Relaxed structures from a DFT study of W(NtBu)2(NMe2)2 adsorbed on bare rutile TiO2(110)

They can include metastable forms and reference structures, such as a clean host or a free molecule. Learned potentials proposed many of the starting structures, and made any amorphous part.

A slab (C12H46N4O104Ti48W), relaxed in r2SCAN+rVV10 with the first 72 atoms held:
215
Lattice="13.4659 0 0 -6.2412 11.3637 0 0 0 34" pbc="T T F"
H 0.753 0.41 5
H 3.339 1.83 5
H 5.926 3.251 5
H 8.512 4.671 5
H -2.368 6.092 5
H 0.219 7.512 5
H 2.805 8.933 5
H 5.391 10.353 5
H 6.344 0.696 5.433
O 2.668 1.247 5.391
H 8.93 2.116 5.433
O 5.254 2.667 5.391
H 11.517 3.537 5.433
O 7.84 4.088 5.391
H 0.637 4.957 5.433
O 10.427 5.508 5.391
H 3.224 6.378 5.433
O -0.453 6.929 5.391
H 5.81 7.798 5.433
O 2.134 8.349 5.391
H 8.396 9.219 5.433
O 4.72 9.77 5.391
H -2.483 10.639 5.433
O 7.306 11.19 5.391
O 6.733 0 6.001
O 9.319 1.421 6.001
O -1.56 2.841 6.001
O 1.026 4.261 6.001
O 3.612 5.682 6.001
O 6.199 7.102 6.001
O -4.681 8.523 6.001
O -2.095 9.943 6.001
Ti 0 0 7.27
O 11.562 0.402 7.27
Ti 8.026 0.71 7.27
O 4.49 1.019 7.27
Ti 2.586 1.421 7.27
O 0.682 1.822 7.27
Ti 10.612 2.131 7.27
O 7.077 2.439 7.27
Ti 5.173 2.841 7.27
O 3.269 3.243 7.27
Ti -0.267 3.551 7.27
O 9.663 3.86 7.27
Ti 7.759 4.261 7.27
O 5.855 4.663 7.27
Ti 2.319 4.972 7.27
O -1.217 5.28 7.27
Ti -3.121 5.682 7.27
O 8.441 6.084 7.27
Ti 4.905 6.392 7.27
O 1.37 6.7 7.27
Ti -0.534 7.102 7.27
O -2.438 7.504 7.27
Ti 7.492 7.813 7.27
O 3.956 8.121 7.27
Ti 2.052 8.523 7.27
O 0.148 8.925 7.27
Ti -3.388 9.233 7.27
O 6.542 9.541 7.27
Ti 4.638 9.943 7.27
O 2.735 10.345 7.27
Ti -0.801 10.653 7.27
O -4.337 10.962 7.27
O 6.733 0 8.538
O 9.319 1.421 8.538
O -1.56 2.841 8.538
O 1.026 4.261 8.538
O 3.612 5.682 8.538
O 6.199 7.102 8.538
O -4.681 8.523 8.538
O -2.095 9.943 8.538
O 2.606 1.4 9.296
O 5.212 2.83 9.299
O 7.777 4.245 9.314
O 10.353 5.658 9.303
O -0.518 7.081 9.298
O 2.069 8.499 9.305
O 4.663 9.92 9.305
O -6.212 11.345 9.307
Ti 3.947 2.133 10.411
Ti -1.857 6.358 10.42
Ti 1.337 0.692 10.472
O 11.256 0.982 10.52
O 0.369 2.409 10.538
O 2.946 3.832 10.534
Ti 0.769 7.769 10.467
O -2.752 8.098 10.545
Ti 3.368 9.201 10.461
O -0.17 9.508 10.54
Ti 5.96 10.638 10.464
O 2.423 10.924 10.528
O 4.842 0.403 10.563
O 7.422 1.808 10.575
Ti -1.544 2.832 10.601
O 10.022 3.236 10.562
Ti 6.559 3.561 10.573
O -0.876 4.659 10.561
Ti 9.005 4.915 10.579
O 5.532 5.26 10.554
O 1.709 6.086 10.567
O 8.124 6.684 10.55
O 4.297 7.507 10.567
O 6.891 8.931 10.569
O -3.991 10.35 10.574
Ti 0.511 11.337 10.646
Ti 9.342 1.389 10.659
Ti 1.045 4.236 10.678
Ti 3.64 5.65 10.673
Ti 6.219 7.082 10.675
Ti -4.665 8.499 10.679
Ti -2.071 9.923 10.684
O 2.603 1.413 11.837
O 5.146 2.853 11.825
O 7.783 4.247 11.844
O -3.111 5.701 11.842
O -0.521 7.099 11.836
O 2.063 8.519 11.843
O 4.656 9.93 11.846
O -6.23 11.359 11.849
O 9.375 1.353 12.506
O 11.929 2.786 12.502
O 1.047 4.231 12.532
O 3.628 5.65 12.532
O 6.224 7.084 12.531
O -4.649 8.483 12.54
O -2.063 9.925 12.54
O 0.535 11.307 12.521
Ti 2.614 1.401 13.621
Ti 5.18 2.861 13.613
Ti 10.342 5.683 13.633
Ti -0.518 7.081 13.62
Ti 2.062 8.509 13.634
Ti 4.676 9.892 13.641
Ti -6.213 11.347 13.642
O 7.046 2.403 13.775
Ti 8.021 0.64 13.923
O 4.493 1.046 13.949
Ti 10.726 2.112 13.861
O 9.733 3.885 13.913
O -1.212 5.301 13.915
O 11.592 0.336 13.974
O 0.731 1.759 13.968
O 3.296 3.178 13.966
Ti -0.216 3.557 13.985
O 5.915 4.596 13.961
Ti 2.354 4.967 14.016
O 8.494 5.993 14.039
Ti 4.944 6.358 13.986
O 1.374 6.728 13.956
O -2.381 7.449 13.978
Ti 7.528 7.762 14.002
O 3.946 8.138 13.955
O 0.196 8.866 13.978
Ti -3.375 9.206 14.019
O 6.549 9.566 13.961
O 2.79 10.289 13.978
Ti -0.805 10.635 14.004
O -4.344 10.979 13.956
Ti 7.832 4.102 14.109
O -1.545 2.815 15.019
O 9.246 1.555 15.063
O 1.039 4.256 15.085
O 3.65 5.655 15.078
O 6.204 7.102 15.068
O -4.661 8.495 15.087
O -2.076 9.933 15.086
O 0.532 11.361 15.058
H 6.376 1.993 16.086
H 5.523 3.592 16.082
N 7.653 3.706 16.117
H -1.631 5.542 16.323
H 4.683 10.319 16.336
C 6.388 3.017 16.455
H 12.782 0.429 16.55
H 6.747 5.551 16.673
H 8.518 5.569 16.666
H -3.132 6.351 16.847
C 7.644 4.966 16.896
W 9.458 2.299 17.018
H 3.093 10.773 16.993
N 10.832 0.88 17.183
C -2.185 5.923 17.182
C 4.168 10.864 17.151
C 12.258 0.983 17.35
H -0.885 2.015 17.303
H 6.28 2.97 17.539
N 10.394 3.691 17.543
H -1.606 6.733 17.635
H -0.395 4.021 17.775
H 7.656 4.728 17.963
H 4.437 10.338 18.078
N 8.332 1.722 18.24
C -2.39 4.782 18.189
H 12.579 0.535 18.302
C -1.007 4.289 18.638
H 5.81 0.922 18.713
H 0.675 10.914 18.796
H 9.305 5.63 19.129
H -0.496 5.085 19.184
C 6.587 0.451 19.316
H -1.104 3.421 19.293
C 10.295 5.272 19.412
C 7.769 1.406 19.524
H 6.5 3.168 19.688
H -2.636 6.091 19.896
H 2.95 11.168 19.869
H 10.181 4.459 20.131
C 7.303 2.677 20.241
H 6.154 0.165 20.277
H 8.131 3.379 20.343
C 8.855 0.717 20.362
H 9.714 1.38 20.482
H 6.925 2.434 21.237
H 8.466 0.458 21.349

A slab (C12H46N4O104Ti48W), relaxed in r2SCAN+rVV10 with the first 72 atoms held:
215
Lattice="13.4659 0 0 -6.2412 11.3637 0 0 0 34" pbc="T T F"
H 0.753 0.41 5
H 3.339 1.83 5
H 5.926 3.251 5
H 8.512 4.671 5
H -2.368 6.092 5
H 0.219 7.512 5
H 2.805 8.933 5
H 5.391 10.353 5
H 6.344 0.696 5.433
O 2.668 1.247 5.391
H 8.93 2.116 5.433
O 5.254 2.667 5.391
H 11.517 3.537 5.433
O 7.84 4.088 5.391
H 0.637 4.957 5.433
O 10.427 5.508 5.391
H 3.224 6.378 5.433
O -0.453 6.929 5.391
H 5.81 7.798 5.433
O 2.134 8.349 5.391
H 8.396 9.219 5.433
O 4.72 9.77 5.391
H -2.483 10.639 5.433
O 7.306 11.19 5.391
O 6.733 0 6.001
O 9.319 1.421 6.001
O -1.56 2.841 6.001
O 1.026 4.261 6.001
O 3.612 5.682 6.001
O 6.199 7.102 6.001
O -4.681 8.523 6.001
O -2.095 9.943 6.001
Ti 0 0 7.27
O 11.562 0.402 7.27
Ti 8.026 0.71 7.27
O 4.49 1.019 7.27
Ti 2.586 1.421 7.27
O 0.682 1.822 7.27
Ti 10.612 2.131 7.27
O 7.077 2.439 7.27
Ti 5.173 2.841 7.27
O 3.269 3.243 7.27
Ti -0.267 3.551 7.27
O 9.663 3.86 7.27
Ti 7.759 4.261 7.27
O 5.855 4.663 7.27
Ti 2.319 4.972 7.27
O -1.217 5.28 7.27
Ti -3.121 5.682 7.27
O 8.441 6.084 7.27
Ti 4.905 6.392 7.27
O 1.37 6.7 7.27
Ti -0.534 7.102 7.27
O -2.438 7.504 7.27
Ti 7.492 7.813 7.27
O 3.956 8.121 7.27
Ti 2.052 8.523 7.27
O 0.148 8.925 7.27
Ti -3.388 9.233 7.27
O 6.542 9.541 7.27
Ti 4.638 9.943 7.27
O 2.735 10.345 7.27
Ti -0.801 10.653 7.27
O -4.337 10.962 7.27
O 6.733 0 8.538
O 9.319 1.421 8.538
O -1.56 2.841 8.538
O 1.026 4.261 8.538
O 3.612 5.682 8.538
O 6.199 7.102 8.538
O -4.681 8.523 8.538
O -2.095 9.943 8.538
O 2.603 1.406 9.299
O 5.184 2.828 9.308
O 7.774 4.252 9.305
O -3.1 5.675 9.306
O -0.519 7.089 9.294
O 2.088 8.519 9.297
O 4.66 9.925 9.313
O 7.232 11.342 9.303
Ti 1.278 0.659 10.418
Ti 0.831 7.803 10.408
O 11.248 1.007 10.543
O 7.413 1.833 10.544
Ti 3.888 2.097 10.47
O 0.363 2.412 10.544
O 10.007 3.257 10.546
Ti 6.487 3.523 10.467
Ti 9.079 4.95 10.463
Ti -1.787 6.378 10.469
O -0.166 9.52 10.543
O 2.401 10.941 10.549
O 4.83 0.406 10.556
Ti -1.535 2.815 10.634
O 2.95 3.828 10.553
O -0.872 4.671 10.559
O 5.537 5.249 10.55
O 1.712 6.081 10.551
O 8.131 6.674 10.55
O 4.305 7.498 10.573
O -2.751 8.094 10.559
O 6.894 8.92 10.572
Ti 3.437 9.247 10.571
O -3.985 10.347 10.562
Ti 5.888 10.597 10.573
Ti 0.51 11.332 10.622
Ti 9.336 1.406 10.661
Ti 1.05 4.239 10.678
Ti 3.636 5.664 10.672
Ti 6.221 7.08 10.673
Ti -4.667 8.505 10.678
Ti -2.077 9.919 10.69
O 2.6 1.412 11.844
O 5.187 2.828 11.847
O 7.769 4.262 11.849
O -3.106 5.675 11.843
O -0.518 7.098 11.834
O 2.056 8.484 11.821
O 4.644 9.96 11.845
O -6.205 11.347 11.838
O 6.737 0.007 12.515
O 9.326 1.431 12.5
O 11.915 2.819 12.516
O 1.04 4.236 12.534
O 3.621 5.661 12.529
O 6.233 7.069 12.532
O -4.665 8.517 12.54
O -2.06 9.927 12.545
Ti 2.6 1.408 13.629
Ti 5.186 2.82 13.639
Ti 7.764 4.282 13.65
Ti -3.094 5.665 13.632
Ti -0.518 7.098 13.618
Ti 2.1 8.464 13.606
Ti -6.204 11.301 13.624
O 11.655 0.396 13.936
Ti 7.959 0.7 13.881
Ti 10.676 2.167 13.92
O 9.656 3.878 13.937
O 3.955 8.166 13.92
O 2.698 10.278 13.862
O 4.49 1.046 13.974
O 0.728 1.757 13.973
O 7.081 2.466 13.956
O 3.317 3.188 13.97
Ti -0.213 3.538 13.992
O 5.888 4.603 13.97
Ti 2.353 4.96 14.014
O -1.223 5.309 13.954
O 8.49 6.029 13.981
Ti 4.921 6.4 13.982
O 1.354 6.713 13.953
O -2.403 7.445 13.965
Ti 7.488 7.823 14
O 0.194 8.862 13.961
Ti -3.38 9.203 14.021
O 6.521 9.582 13.988
Ti -0.797 10.607 14.016
O -4.325 10.988 13.966
Ti 4.564 10.066 14.094
O 9.402 1.266 15.032
O -1.563 2.854 15.044
O 1.047 4.243 15.083
O 3.631 5.692 15.074
O 6.201 7.101 15.075
O -4.676 8.513 15.085
O -2.073 9.921 15.093
O 0.544 11.349 15.059
H 7.69 3.966 16.092
N 4.302 10.172 16.148
H 2.495 9.054 16.245
H 3.987 8.059 16.313
H 6.241 10.944 16.509
H 9.39 3.737 16.601
C 3.525 9 16.617
H 6.127 9.163 16.614
H 6.042 2.361 16.695
C 5.62 10.108 16.829
C 8.355 3.594 16.903
H -0.108 2.199 16.994
W 9.444 0.782 17.094
N 8.074 2.217 17.203
C 6.68 2.028 17.531
H -1.711 4.099 17.519
H 6.46 0.979 17.707
N 10.877 1.609 17.665
H 3.462 9.023 17.703
H 8.135 4.247 17.761
H 5.48 10.195 17.911
C -0.208 1.886 18.033
H 0.006 0.819 18.112
H 6.392 2.622 18.411
N 2.496 11.127 18.35
C 11.847 2.199 18.549
C -1.837 3.718 18.534
H 0.529 2.426 18.631
H 1.392 8.628 18.581
H 0.157 9.892 18.567
H 10.625 3.963 18.884
H -1.11 4.209 19.184
C 0.949 9.437 19.164
C 2.004 10.486 19.539
H 3.65 9.06 19.724
H 6.741 0.645 19.946
H 11.835 0.572 19.974
C 11.676 1.651 19.967
H 0.505 9.004 20.063
H 10.668 1.854 20.335
C 3.152 9.829 20.317
C 7.604 0.195 20.435
H -1.067 2.112 20.643
H 3.891 10.578 20.603
H 8.326 0.982 20.655
H 2.767 9.358 21.223
H 1.032 11.109 21.374

A slab (C12H46N4O104Ti48W), relaxed in r2SCAN+rVV10 with the first 72 atoms held:
215
Lattice="13.4659 0 0 -6.2412 11.3637 0 0 0 34" pbc="T T F"
H 0.753 0.41 5
H 3.339 1.83 5
H 5.926 3.251 5
H 8.512 4.671 5
H -2.368 6.092 5
H 0.219 7.512 5
H 2.805 8.933 5
H 5.391 10.353 5
H 6.344 0.696 5.433
O 2.668 1.247 5.391
H 8.93 2.116 5.433
O 5.254 2.667 5.391
H 11.517 3.537 5.433
O 7.84 4.088 5.391
H 0.637 4.957 5.433
O 10.427 5.508 5.391
H 3.224 6.378 5.433
O -0.453 6.929 5.391
H 5.81 7.798 5.433
O 2.134 8.349 5.391
H 8.396 9.219 5.433
O 4.72 9.77 5.391
H -2.483 10.639 5.433
O 7.306 11.19 5.391
O 6.733 0 6.001
O 9.319 1.421 6.001
O -1.56 2.841 6.001
O 1.026 4.261 6.001
O 3.612 5.682 6.001
O 6.199 7.102 6.001
O -4.681 8.523 6.001
O -2.095 9.943 6.001
Ti 0 0 7.27
O 11.562 0.402 7.27
Ti 8.026 0.71 7.27
O 4.49 1.019 7.27
Ti 2.586 1.421 7.27
O 0.682 1.822 7.27
Ti 10.612 2.131 7.27
O 7.077 2.439 7.27
Ti 5.173 2.841 7.27
O 3.269 3.243 7.27
Ti -0.267 3.551 7.27
O 9.663 3.86 7.27
Ti 7.759 4.261 7.27
O 5.855 4.663 7.27
Ti 2.319 4.972 7.27
O -1.217 5.28 7.27
Ti -3.121 5.682 7.27
O 8.441 6.084 7.27
Ti 4.905 6.392 7.27
O 1.37 6.7 7.27
Ti -0.534 7.102 7.27
O -2.438 7.504 7.27
Ti 7.492 7.813 7.27
O 3.956 8.121 7.27
Ti 2.052 8.523 7.27
O 0.148 8.925 7.27
Ti -3.388 9.233 7.27
O 6.542 9.541 7.27
Ti 4.638 9.943 7.27
O 2.735 10.345 7.27
Ti -0.801 10.653 7.27
O -4.337 10.962 7.27
O 6.733 0 8.538
O 9.319 1.421 8.538
O -1.56 2.841 8.538
O 1.026 4.261 8.538
O 3.612 5.682 8.538
O 6.199 7.102 8.538
O -4.681 8.523 8.538
O -2.095 9.943 8.538
O 2.605 1.407 9.308
O 5.191 2.827 9.307
O 7.779 4.248 9.306
O -3.095 5.671 9.312
O -0.518 7.085 9.314
O 2.067 8.506 9.309
O 4.656 9.927 9.306
O -6.223 11.349 9.307
Ti 1.324 0.673 10.467
O 11.245 0.986 10.549
Ti 3.912 2.097 10.468
O 0.367 2.407 10.548
Ti 6.501 3.519 10.465
O 2.956 3.829 10.55
Ti 9.091 4.942 10.467
Ti -1.792 6.358 10.492
Ti 0.783 7.771 10.481
Ti 3.368 9.196 10.465
Ti 5.959 10.616 10.466
O 4.834 0.41 10.557
O 7.42 1.829 10.559
O 10.007 3.248 10.561
O -0.874 4.666 10.573
O 5.541 5.25 10.553
O 1.714 6.087 10.566
O 8.125 6.671 10.552
O 4.299 7.508 10.563
O -2.753 8.091 10.559
O 6.883 8.93 10.56
O -0.167 9.512 10.554
O -3.996 10.352 10.557
O 2.421 10.932 10.552
Ti 9.343 1.392 10.683
Ti -1.536 2.807 10.682
Ti 1.052 4.228 10.683
Ti 3.637 5.651 10.688
Ti 6.221 7.072 10.687
Ti -4.659 8.491 10.681
Ti -2.07 9.913 10.677
Ti 0.515 11.334 10.681
O 2.599 1.412 11.848
O 5.186 2.834 11.845
O 7.77 4.252 11.842
O 10.347 5.668 11.85
O 2.074 8.513 11.845
O 4.657 9.933 11.844
O -6.228 11.354 11.847
O -0.511 7.093 11.858
O 9.336 1.408 12.529
O 11.926 2.8 12.527
O 1.055 4.228 12.525
O 3.634 5.659 12.533
O 6.212 7.087 12.533
O -4.675 8.513 12.524
O -2.084 9.943 12.521
O 0.508 11.353 12.522
Ti 2.606 1.405 13.644
Ti 5.19 2.829 13.64
Ti 7.773 4.252 13.636
Ti 2.069 8.513 13.643
Ti 4.651 9.932 13.638
Ti -6.228 11.347 13.641
Ti -3.107 5.671 13.656
Ti -0.514 7.077 13.677
O -1.23 5.289 13.888
O 1.379 6.731 13.94
O -2.402 7.453 13.902
O 0.197 8.878 13.933
O 2.778 10.299 13.942
O 11.604 0.345 13.976
Ti 8.042 0.701 14.002
O 4.483 1.045 13.954
O 0.723 1.76 13.976
Ti 10.624 2.118 14.016
O 7.065 2.469 13.962
O 3.309 3.181 13.979
Ti -0.248 3.522 13.995
O 9.646 3.883 13.954
O 5.891 4.605 13.97
Ti 2.34 4.955 14.011
O 8.47 6.025 13.958
Ti 4.921 6.381 14.021
Ti 7.505 7.799 14.013
O 3.953 8.157 13.969
Ti -3.371 9.221 13.992
O 6.537 9.573 13.968
Ti -0.785 10.636 13.999
O -4.344 10.99 13.967
O 9.332 1.403 15.079
O -1.55 2.846 15.077
O 1.028 4.256 15.07
O 3.623 5.67 15.083
O 6.215 7.091 15.083
O -4.654 8.501 15.069
O -2.069 9.906 15.065
O 0.502 11.356 15.068
H -0.865 7.706 15.927
H -0.21 5.983 15.959
H -2.624 5.101 16.233
H -3.29 6.793 16.194
H 1.598 9.536 16.327
C -0.506 6.862 16.535
H 3.714 0.689 16.569
C -2.867 6 16.816
H -4.306 10.481 16.846
H 3.222 9.629 17.046
H 0.374 7.227 17.061
C 2.192 9.304 17.215
H 7.541 0.529 17.321
H 2.2 8.225 17.384
H 9.832 5.72 17.541
C -1.608 6.509 17.539
C 3.962 0.609 17.641
H 5.033 0.77 17.75
H -0.85 4.512 17.925
C -4.065 10.397 17.915
N -2.659 10.671 18.142
C 8.03 0.194 18.236
H 9.092 0.438 18.166
H 3.423 1.409 18.167
H -4.323 9.386 18.232
N -1.93 7.694 18.284
C 1.592 10.048 18.419
C -1.091 5.42 18.484
N 0.184 9.789 18.532
H -4.696 11.107 18.466
W -1.469 9.301 18.893
H -0.193 5.767 18.999
H 7.602 0.731 19.085
H -1.848 5.18 19.232
C 2.282 9.583 19.707
H 3.359 9.76 19.65
H 2.11 8.517 19.864
H 1.881 10.129 20.563
N -1.709 9.21 20.836
H -2.541 7.297 20.969
H -0.878 11.13 21.055
C -2.2 8.096 21.622
C -1.244 10.304 21.667
H -1.413 7.702 22.281
H -3.036 8.411 22.261
H -0.427 9.982 22.328
H -2.057 10.686 22.299

A slab (C12H46N4O104Ti48W), relaxed in r2SCAN+rVV10 with the first 72 atoms held:
215
Lattice="13.4659 0 0 -6.2412 11.3637 0 0 0 34" pbc="T T F"
H 0.753 0.41 5
H 3.339 1.83 5
H 5.926 3.251 5
H 8.512 4.671 5
H -2.368 6.092 5
H 0.219 7.512 5
H 2.805 8.933 5
H 5.391 10.353 5
H 6.344 0.696 5.433
O 2.668 1.247 5.391
H 8.93 2.116 5.433
O 5.254 2.667 5.391
H 11.517 3.537 5.433
O 7.84 4.088 5.391
H 0.637 4.957 5.433
O 10.427 5.508 5.391
H 3.224 6.378 5.433
O -0.453 6.929 5.391
H 5.81 7.798 5.433
O 2.134 8.349 5.391
H 8.396 9.219 5.433
O 4.72 9.77 5.391
H -2.483 10.639 5.433
O 7.306 11.19 5.391
O 6.733 0 6.001
O 9.319 1.421 6.001
O -1.56 2.841 6.001
O 1.026 4.261 6.001
O 3.612 5.682 6.001
O 6.199 7.102 6.001
O -4.681 8.523 6.001
O -2.095 9.943 6.001
Ti 0 0 7.27
O 11.562 0.402 7.27
Ti 8.026 0.71 7.27
O 4.49 1.019 7.27
Ti 2.586 1.421 7.27
O 0.682 1.822 7.27
Ti 10.612 2.131 7.27
O 7.077 2.439 7.27
Ti 5.173 2.841 7.27
O 3.269 3.243 7.27
Ti -0.267 3.551 7.27
O 9.663 3.86 7.27
Ti 7.759 4.261 7.27
O 5.855 4.663 7.27
Ti 2.319 4.972 7.27
O -1.217 5.28 7.27
Ti -3.121 5.682 7.27
O 8.441 6.084 7.27
Ti 4.905 6.392 7.27
O 1.37 6.7 7.27
Ti -0.534 7.102 7.27
O -2.438 7.504 7.27
Ti 7.492 7.813 7.27
O 3.956 8.121 7.27
Ti 2.052 8.523 7.27
O 0.148 8.925 7.27
Ti -3.388 9.233 7.27
O 6.542 9.541 7.27
Ti 4.638 9.943 7.27
O 2.735 10.345 7.27
Ti -0.801 10.653 7.27
O -4.337 10.962 7.27
O 6.733 0 8.538
O 9.319 1.421 8.538
O -1.56 2.841 8.538
O 1.026 4.261 8.538
O 3.612 5.682 8.538
O 6.199 7.102 8.538
O -4.681 8.523 8.538
O -2.095 9.943 8.538
O 2.594 1.396 9.314
O 5.188 2.817 9.29
O 7.788 4.247 9.293
O -3.098 5.662 9.304
O -0.521 7.079 9.293
O 2.079 8.507 9.289
O 4.671 9.933 9.313
O -6.22 11.345 9.321
Ti 3.903 2.09 10.445
Ti 6.515 3.561 10.408
Ti 0.746 7.778 10.409
Ti 3.382 9.208 10.444
Ti 1.29 0.665 10.53
O 11.244 0.991 10.535
O 0.366 2.413 10.535
O 2.952 3.834 10.535
O 5.531 5.248 10.534
O 8.114 6.673 10.54
O -2.749 8.103 10.54
O -0.16 9.518 10.534
Ti 5.985 10.65 10.53
O 2.416 10.936 10.535
O 4.837 0.407 10.561
Ti 9.334 1.402 10.591
O 7.43 1.819 10.558
O 10.005 3.226 10.562
Ti 1.049 4.234 10.592
O -0.854 4.658 10.562
Ti 9.141 4.988 10.567
O 1.715 6.075 10.558
Ti -1.868 6.329 10.567
O 4.297 7.507 10.561
Ti -4.661 8.498 10.644
O 6.881 8.924 10.57
O -3.987 10.35 10.57
Ti -1.54 2.816 10.685
Ti 3.624 5.657 10.681
Ti 6.217 7.08 10.655
Ti -2.069 9.912 10.656
Ti 0.518 11.346 10.681
O 5.18 2.829 11.83
O 7.756 4.232 11.816
O -3.1 5.662 11.826
O -0.494 7.098 11.816
O 2.072 8.518 11.83
O 0.008 0.001 11.887
O 2.588 1.445 11.853
O 4.63 9.962 11.852
O 9.372 1.371 12.519
O -1.535 2.808 12.532
O 1.051 4.195 12.52
O 3.629 5.659 12.538
O 6.203 7.054 12.516
O -4.654 8.487 12.496
O -2.046 9.92 12.518
O 0.513 11.343 12.538
Ti 2.595 1.429 13.642
Ti 5.19 2.819 13.609
Ti 7.767 4.243 13.602
Ti -0.511 7.093 13.602
Ti 2.074 8.504 13.609
Ti 4.639 9.947 13.64
Ti -6.166 11.241 13.83
Ti 10.516 2.076 13.877
O 7.056 2.445 13.942
Ti -0.157 3.609 13.879
O 9.622 3.829 13.943
O -1.158 5.305 13.942
O 8.435 5.991 13.894
O 1.388 6.728 13.941
O -2.344 7.468 13.895
Ti 7.537 7.741 13.93
Ti -3.339 9.164 13.932
O 6.524 9.515 13.869
O -4.294 10.97 13.874
Ti 7.987 0.668 14.001
O 4.465 1.037 13.964
O 3.313 3.19 13.98
O 5.891 4.594 13.962
Ti 2.387 4.989 14.001
Ti 4.95 6.391 14.01
O 3.966 8.158 13.963
O 0.199 8.865 13.962
O 2.767 10.286 13.979
Ti -0.812 10.622 14.011
O 11.611 0.336 14.087
O 0.724 1.751 14.089
Ti -3.085 5.631 14.117
O 9.314 1.417 15.044
O 1.042 4.272 15.045
O -4.641 8.461 15.017
O -1.536 2.812 15.109
O 3.646 5.675 15.094
O 6.243 7.09 15.065
O -2.096 9.906 15.067
O 0.491 11.339 15.094
N -3.164 5.778 15.993
N 7.317 11.182 16.176
H 8.615 4.57 16.322
H -1.219 6.506 16.315
H 5.57 9.979 16.34
H 2.058 0.61 16.359
W -0.882 1.614 16.488
H 7.106 9.092 16.465
H -4.293 10.205 16.483
C 9.105 5.454 16.741
H 8.388 6.285 16.736
C -2.224 6.589 16.74
H -2.516 7.647 16.74
C 6.589 10.014 16.725
C -4.779 11.145 16.739
H 2.618 3.653 17.023
H 2.753 11.104 17.055
N 11.204 1.121 17.436
H 8.813 2.235 17.391
N 0.287 2.5 17.434
H 0.607 5.119 17.438
H 9.358 5.217 17.78
H -2.162 6.243 17.776
H 6.525 10.098 17.814
H -4.824 11.243 17.828
H 2.893 2.216 18.033
C 2.498 3.234 18.023
H 3.819 10.142 18.104
C 3.166 11.016 18.06
C 10.182 0.925 18.427
C 9.242 2.134 18.388
C 1.017 3.243 18.425
C 0.489 4.68 18.43
H 9.797 3.043 18.629
H 3.079 3.835 18.726
H -0.569 4.687 18.697
H 2.344 10.865 18.763
H 8.437 2.01 19.115
H 1.04 5.282 19.155
C 10.807 0.782 19.816
H 1.157 1.563 19.794
C 0.839 2.607 19.805
H 5.283 11.323 19.831
H 11.327 1.699 20.095
H -0.207 2.645 20.11
H 1.435 3.143 20.547
H 10.034 0.583 20.56

The free adsorbate (C12H30N4W), relaxed in r2SCAN+rVV10:
47
C12H30N4W
W -0.092 -0.227 -0.731
C 3.139 1.428 0.785
C 1.768 2.036 0.47
C 1.939 3.302 -0.379
C 1.038 2.379 1.772
N 1.005 1.083 -0.286
H 3.662 1.173 -0.138
H 3.019 0.518 1.374
H 3.753 2.134 1.349
H 0.965 3.734 -0.614
H 2.531 4.048 0.156
H 2.446 3.063 -1.316
H 0.912 1.481 2.378
H 0.049 2.787 1.553
H 1.601 3.116 2.35
C -2.239 -0.057 2.45
C -1.525 -1.289 1.882
C -0.369 -1.697 2.801
C -2.518 -2.45 1.749
N -1.009 -0.978 0.578
H -1.539 0.774 2.541
H -3.049 0.248 1.785
H -2.659 -0.275 3.435
H 0.154 -2.561 2.388
H 0.345 -0.877 2.892
H -0.737 -1.953 3.797
H -3.338 -2.172 1.085
H -2.934 -2.715 2.723
H -2.021 -3.328 1.333
C -2.716 -0.02 -2.211
N -1.388 0.525 -2.001
C -1.145 1.685 -2.835
H -2.845 -0.358 -3.248
H -2.893 -0.866 -1.549
H -3.484 0.742 -2.015
H -0.158 2.099 -2.636
H -1.895 2.466 -2.645
H -1.205 1.426 -3.901
C 2.222 -1.392 -2.278
N 1 -1.647 -1.539
C 0.695 -3.063 -1.479
H 2.453 -0.329 -2.283
H 2.132 -1.731 -3.319
H 3.068 -1.93 -1.828
H -0.202 -3.236 -0.888
H 1.526 -3.62 -1.024
H 0.535 -3.476 -2.484
